Calculated properties

Compound & System & Functional & Remark & Result \\
\hline
clean ruthenium (0001) surface & dicobalt hexacarbonyl tert-butylacetylene adsorbed on a full inhibitor layer of aniline (bound by aniline → C6H6N* + ½ H2; 1.9 per nm²), less one molecule per cell,, 1.57 nm² periodic slab, gas held at 10 Pa & transition-state theory on optB88-vdW//r2SCAN+rVV10 & not checked against measurements; with estimated vibrations & log10 of the equilibrium site occupancy (fraction of sites) by the intact molecule at 250 °C, neglecting reactions 0.0 \\
bare W(110) & reaction Hf(NMe2)4 → C8H23HfN4* + H* (by C-H scission; Hf(NMe2)4 = tetrakis(dimethylamido)hafnium) at a full inhibitor layer of octylphosphonic acid (bound by OctPO3H2 → PC8H18O3* + ½ H2; 5.4 per nm²), less one molecule per cell,, 1.48 nm² cell, gas at 10 Pa & transition-state theory on rev-vdW-DF2//r2SCAN+rVV10 & not checked against measurements; from a constrained structure, not a true saddle; the inhibitors move aside, over an unknown barrier; the reference layer relaxed to a lower form; with estimated vibrations & log k (base 10, k in s⁻¹) for the surface reaction from the adsorbed state at 250 °C -56.9 \\
amorphous SiO2 with 4.1 OH per nm² & reaction O-H* + CoCp(CO)2 → O-Co(CO)2* + CpH (CoCp(CO)2 = dicarbonyl(cyclopentadienyl)cobalt) at a full inhibitor layer of acetic acid (bound by AcOH + OH* → C2H3O2* + H2O; 3.4 per nm²), 1.45 nm² cell, gas at 10 Pa & transition-state theory on rev-vdW-DF2//r2SCAN+rVV10 & not checked against measurements; from a constrained structure, not a true saddle; one patch of a glass that a learned potential made; the slab has a lower form; with estimated vibrations & log10(r$_{net}$ / s⁻¹) per site at 150 °C, competing reactions neglected -27.1; log10(r$_{net}$ / s⁻¹) per site at 250 °C, competing reactions neglected -22.0; log10(r$_{net}$ / s⁻¹) per site at 350 °C, competing reactions neglected -18.5 \\
a-Si$_{3}$N$_{4}$ slab terminated by NH$_{2}$ (4.3 nm⁻²) and NH (4.3 nm⁻²) & reaction [C2H5S2]* + Ru(tmm)(CO)3 → [C2H5S2]Ru(tmm)(CO)2* + CO (Ru(tmm)(CO)3 = tricarbonyl(trimethylenemethane)ruthenium) at a full inhibitor layer of 1,2-ethanedithiol (bound by ethanedithiol + NH2* → C2H5S2* + NH3; 3.4 per nm²), less one molecule per cell,, 1.16 nm² periodic slab, gas held at 10 Pa & transition-state theory on optB88-vdW//r2SCAN+rVV10 & not checked against measurements; an unconfirmed saddle; its edge-sharing tetrahedra may be unusually reactive; one patch of a glass that a learned potential made; the reference layer relaxed to a lower form; the slab has a lower form; with estimated vibrations & common logarithm of the rate coefficient for the reverse process (per second) at 250 °C 5.0; log10 of the reactive uptake coefficient at 250 °C -14.0 \\
(001)-oriented monoclinic HfO$_{2}$ with an aminated surface of 3.8 NH$_{2}$ bridges and 3.8 OH bridges per nm² & reaction O-H* + SiMe3(NMe2) → O-SiMe3* + HNMe2 (SiMe3(NMe2) = (dimethylamino)trimethylsilane), 1.06 nm² periodic slab model & optB88-vdW//r2SCAN+rVV10 & r2SCAN+rVV10 missed its lab check on barriers; an approximate top, which may be no true saddle; the slab has a lower form & activation barrier from the adsorbed state 1.83 eV; apparent activation energy relative to the separated reactants 1.01 eV \\
pristine TiN(100) & tricarbonyl(trimethylenemethane)ruthenium adsorbed on a full inhibitor layer of pentanenitrile (bound by BuCN → C5H8N* + ½ H2; 2.8 per nm²), less one molecule per cell,, 1.78 nm² periodic slab model & rev-vdW-DF2//r2SCAN+rVV10 & not checked against measurements & adsorption energy for molecular (undissociated) adsorption, negative if favourable -0.92 eV \\
clean copper (111) surface & reaction C8H20NSi* → CH2* + C7H18NSi* at a full inhibitor layer of butyl(dimethylamino)dimethylsilane (bound by SiMe2(nBu)(NMe2) → SiC8H20N* + ½ H2; 1.3 per nm²), 1.48 nm² periodic slab model & r2SCAN+rVV10 & this method missed its lab check on layers' densities and losses; an unconfirmed saddle; other bonds change too; the saddle may be that of another motion & energy barrier to reaction 1.65 eV \\
amorphous Al2O3 with 7.2 OH per nm², carrying the product of O-H* + MoCp2H2 → O-MoH2(C5H5)* + CpH & reaction MoH2(C5H5)* + H2 → MoH3* + CpH, 1.11 nm² periodic slab, gas held at 10 Pa & transition-state theory on ωB97M-V//r2SCAN+rVV10 & not checked against measurements; a lower path may exist; a spin crossing wasn't calculated; one patch of a glass that a learned potential made; the slab has a lower form & Arrhenius E$_{a}$ of the reaction from the adsorbed state at 250 °C 1.74 eV; log k (base 10, k in s⁻¹) for the surface reaction from the adsorbed state at 250 °C -6.9; common logarithm of the rate coefficient for the reverse process (per second) at 250 °C 4.5; log10 of the forward rate per site in s⁻¹ at 250 °C, ignoring the reverse reaction -14.1 \\
Si(100)-(2×1), with one NH2 and one H on each dimer, and every NH2 on the same side of the row & reaction N-H* + Ru(tmm)(CO)3 → N-Ru(CO)3(tmm·H)* (Ru(tmm)(CO)3 = tricarbonyl(trimethylenemethane)ruthenium), 1.18 nm² cell, gas at 10 Pa & transition-state theory on r2SCAN+rVV10 & this method missed its lab check on sticking probabilities; the saddle may be that of another motion; with estimated vibrations & Arrhenius E$_{a}$ of the reaction from the adsorbed state at 250 °C 1.05 eV; log10 of the first-order pre-exponential factor for reaction of the adsorbed species in s⁻¹ at 250 °C 11.8; log k (base 10, k in s⁻¹) for the surface reaction from the adsorbed state at 250 °C 1.7; common logarithm of the rate coefficient for the reverse process (per second) at 250 °C 7.0; log10 of the forward rate per site in s⁻¹ at 250 °C, ignoring the reverse reaction -7.5 \\
Si0.5Ge0.5(100)-(2×1), with one H on each dimer atom & bis(cyclopentadienyl)ruthenium adsorbed, 1.22 nm² cell & optB88-vdW//r2SCAN+rVV10 & not checked against measurements; one random arrangement of the alloy & adsorption energy for molecular (undissociated) adsorption, negative if favourable -0.69 eV \\
Mo(110) + (2×1)-O(3-fold hollow) at θ = 1/2 & reaction Ru(EtCp)2 → Ru(EtCp)* + EtCp* (Ru(EtCp)2 = bis(ethylcyclopentadienyl)ruthenium), 1.12 nm² periodic slab model & r2SCAN+rVV10 & crowded by its periodic images & Bader charge of the reacting Mo atom at the transition state 0.62 e; Bader charge of the reacting O atom at the transition state -1.15 e; Bader charge of the reacting Ru atom at the transition state 0.71 e \\
clean platinum (111) surface & H2O adsorbed on a full inhibitor layer of 3-hexyne (bound by hexyne → C6H9* + ½ H2; 3.0 per nm²), 1.67 nm² periodic slab model & r2SCAN+rVV10 & this method missed its lab check on layers' densities and losses & adsorption energy for molecular (undissociated) adsorption, negative if favourable -0.30 eV \\
clean cobalt (0001) surface & reaction [C4H9S]* + CoCp2 → C5H5* + [C4H9S]Co(C5H5) (CoCp2 = bis(cyclopentadienyl)cobalt) at a full inhibitor layer of butanethiol (bound by BuSH → C4H9S* + ½ H2; 6.1 per nm²), 1.47 nm² periodic slab, gas held at 10 Pa & transition-state theory on rev-vdW-DF2//r2SCAN+rVV10 & not checked against measurements; a structure isn't fully relaxed; an inhibitor lifts off the surface, over an unknown barrier; from a constrained structure, not a true saddle; its electronic state is in doubt; with estimated vibrations & Arrhenius E$_{a}$ of the reaction from the adsorbed state at 250 °C 4.68 eV; log k (base 10, k in s⁻¹) for the surface reaction from the adsorbed state at 250 °C -33.9 \\
native cobalt oxide, modelled as wurtzite CoO(0001) with 5.7 bridging OH/nm² & reaction O-H* + HfCl4 → O-HfCl3* + HCl at a full inhibitor layer of (dimethylamino)trimethylsilane (bound by SiMe3(NMe2) + H* → SiC3H9* + C2H7N; 2.8 per nm²), 1.40 nm² periodic slab, gas held at 10 Pa & transition-state theory on HSE06-D3(BJ)//r2SCAN+rVV10 & not checked against measurements; from a constrained structure, not a true saddle; other bonds change too; the inhibitors move aside, over an unknown barrier; the top may be a constrained point on the way into the layer; with estimated vibrations & log10(r$_{net}$ / s⁻¹) per site at 150 °C, competing reactions neglected -15.5; log10(r$_{net}$ / s⁻¹) per site at 250 °C, competing reactions neglected -12.9; log10(r$_{net}$ / s⁻¹) per site at 350 °C, competing reactions neglected -11.2 \\